Simulation summary

HgZn4Se5 (I-4) / r2SCAN+rVV10 / formation energy -0.70 eV/atom